At the r2SCAN level, an antimony substitutional on tin (SbSn) in chalcopyrite CdSnAs2 (site fraction 1/8) shows a computed gap between the highest occupied and lowest unoccupied levels of 0.000 eV.
At the optPBE-vdW level, a neutral vacant iron site (VFe) in RuFeTe4 (space group P2/m, #10) (24-atom supercell) shows a computed gap between the highest occupied and lowest unoccupied levels of 0.000 eV.
At the MS1 level, a neutral copper-on-aluminum antisite defect (CuAl) in Nb2CuAl3 (space group R-3m, #166) (24-atom supercell) shows a computed gap between the highest occupied and lowest unoccupied levels of 0.000 eV.
At the GFN1-xTB (tight binding) level, neutral interstitial silicon (Si_i) in GeSi15 (space group Amm2, #38) (32-atom supercell) shows a computed gap between the highest occupied and lowest unoccupied levels of 0.000 eV.
At the PBEsol level, YSc3C2S2 (space group P3m1) shows a computed gap between the highest occupied and lowest unoccupied levels of 0.000 eV.
At the B3LYP level, a neutral vacant lanthanum site (Va_La) in LaVO4 (space group I41/a, #88) (48-atom supercell) (remark: doubtful: the run may have ended in a false, metastable or unconverged electronic or spin state) shows a computed gap between the highest occupied and lowest unoccupied levels of 0.000 eV.
At the AM05 level, α-PbO2 (space group Pbcn, #60) shows a computed gap between the highest occupied and lowest unoccupied levels of 0.000 eV.
According to B3PW91, CuInAl4O8 (space group F-43m) has a computed gap between the highest occupied and lowest unoccupied levels of 1.898 eV.
According to HISS, a rhodium substitutional on platinum (RhPt) in Fr2PtH2 (space group I4/mmm, #139) (site fraction 1/5) has a computed gap between the highest occupied and lowest unoccupied levels of 1.370 eV, a total magnetic moment per cell of 1 μB and a highest spin magnetic moment among all atomic sites of 0.665 μB.
At the HSE06 level, Zr substituting for Y in YSc2In3N6 (space group P4/mmm) (1 in 4) shows a computed gap between the highest occupied and lowest unoccupied levels of 0.000 eV.
According to WC, an arsenic substitutional on phosphorus (AsP) (site 2 of 4) in Ga5P4Sb (space group R3m, #160) (site fraction 1/16) has a computed gap between the highest occupied and lowest unoccupied levels of 0.000 eV.
At the LDA level, neutral interstitial oxygen (O_i) in In2Ga3Al3Sb8 (space group P1, #1) (32-atom supercell) shows a computed gap between the highest occupied and lowest unoccupied levels of 0.057 eV.
According to HSE03, Sn5Ge3Si4 (space group P3m1, #156) has a computed gap between the highest occupied and lowest unoccupied levels of 0.131 eV.
At the PBE0 level, a tellurium substitutional on selenium (TeSe) (site 3 of 3) in wurtzite-stannite Cu2CdGeSe4 (site fraction 1/16) shows a computed gap between the highest occupied and lowest unoccupied levels of 1.592 eV.
At the PBEsol level, neutral interstitial hydrogen (H_i) in RhSbO4 (space group I41md, #109) (24-atom supercell) shows a computed gap between the highest occupied and lowest unoccupied levels of 0.000 eV.
According to DD-r2SCANH, a tellurium substitutional on bromine (TeBr) in LiBr (space group P42/mnm, #136) (site fraction 1/16) has a computed gap between the highest occupied and lowest unoccupied levels of 3.476 eV, a total magnetic moment per cell of 1 μB and a highest spin magnetic moment among all atomic sites of 0.597 μB.
At the HSE06 level, Mo3VSeTe7 (space group P3m1, #156) (remark: doubtful: the moment doesn't fit the electron count, so bands are partly filled on this k-mesh) shows a computed gap between the highest occupied and lowest unoccupied levels of 0.000 eV and a highest spin magnetic moment among all atomic sites of 1.816 μB.
At the HSE06 level, a neutral vacant tungsten site (VW) (next to 6 Se) in WSeS (space group P-6m2, #187) (24-atom supercell) (remark: doubtful: a hybrid seldom loses a moment, so this one has probably kept a false state from its start) shows a computed gap between the highest occupied and lowest unoccupied levels of 0.041 eV, a total magnetic moment per cell of 0.000 μB and a highest spin magnetic moment among all atomic sites of 0.000 μB.
At the HSE03 level, a manganese substitutional on niobium (MnNb) (site 1 of 2) in Nb3Ni5Sb5 (space group P1, #1) (site fraction 1/6) (remark: doubtful: the moment doesn't fit the electron count, so bands are partly filled on this k-mesh) shows a computed gap between the highest occupied and lowest unoccupied levels of 0.000 eV, a total magnetic moment per cell of 3.5 μB and a highest spin magnetic moment among all atomic sites of 4.186 μB.
According to PBEsol, a neutral vacant gallium site (VGa) (site 2 of 4) in Ga4Al2P3Sb3 (space group P3m1, #156) (36-atom supercell) has a computed gap between the highest occupied and lowest unoccupied levels of 0.000 eV.
According to HSE06, an antimony substitutional on selenium (SbSe) (site 3 of 8) in HgZn7Se8 (space group Pm, #6) (site fraction 1/16) has a computed gap between the highest occupied and lowest unoccupied levels of 0.000 eV.
According to EV93, a chromium substitutional on vanadium (Cr_V) in Mg3VO4 (space group Cmmm, #65) (site fraction 1/4) has a computed gap between the highest occupied and lowest unoccupied levels of 0.138 eV.
At the HSE06 level, an indium substitutional on nickel (InNi) in NiTl2OsO6 (space group Fm-3m, #225) (site fraction 1/4) (remark: not the ground state; doubtful: the moment doesn't fit the electron count, so bands are partly filled on this k-mesh) shows a computed gap between the highest occupied and lowest unoccupied levels of 0.000 eV, a total magnetic moment per cell of 6.25 μB and a highest spin magnetic moment among all atomic sites of 1.788 μB.
According to r2SCAN+D3(BJ)-ATM, a selenium substitutional on tellurium (SeTe) (site 5 of 7) in Mg2CdHg4Te7 (space group Cm, #8) (site fraction 1/21) has a computed gap between the highest occupied and lowest unoccupied levels of 0.108 eV.
At the vdW-DF3-opt2 level, In6GaAs3Sb4 (space group P1, #1) shows a computed gap between the highest occupied and lowest unoccupied levels of 0.000 eV.
According to PBEsol, an arsenic substitutional on silicon (AsSi) (site 2 of 6) in Ge4Si3 (space group Imm2, #44) (As doping level: 16.7%) has a computed gap between the highest occupied and lowest unoccupied levels of 0.000 eV.
At the HSE06 level, a neutral vacant nitrogen site (VN) (site 4 of 4) in Sc2InN3 (space group Pmmm, #47) (48-atom supercell) shows a computed gap between the highest occupied and lowest unoccupied levels of 0.000 eV.
At the DSH level, a chlorine substitutional on oxygen (ClO) (3-fold site) in BaMnS2O8 (space group R-3, #148) (site fraction 1/32) shows a computed gap between the highest occupied and lowest unoccupied levels of 4.263 eV, a total magnetic moment per cell of 21 μB and a highest spin magnetic moment among all atomic sites of 4.568 μB.
At the HISS level, neutral interstitial neon (Ne_i) in Cs2V5O13 (space group I4mm, #107) (40-atom supercell) shows a computed gap between the highest occupied and lowest unoccupied levels of 3.303 eV, a total magnetic moment per cell of 2 μB and a highest spin magnetic moment among all atomic sites of 0.748 μB.
According to PBEsol+D3(BJ), In5AlP2As4 (space group Cm, #8) has a computed gap between the highest occupied and lowest unoccupied levels of 0.162 eV and a computed largest energy gap near the Fermi level of 0.295 eV.
According to WC, a lithium substitutional on palladium (LiPd) in L12 Pd3Sn (space group Pm-3m, #221) (site fraction 1/24) has a computed gap between the highest occupied and lowest unoccupied levels of 0.000 eV.
According to PBEsol, a copper substitutional on palladium (CuPd) (6-fold site) in Pd2TlSe3 (space group P-3m1, #164) (site fraction 1/12) (remark: doubtful: it relaxed to a cell whose proportions differ from the given one's by over 8%) has a computed gap between the highest occupied and lowest unoccupied levels of 0.000 eV.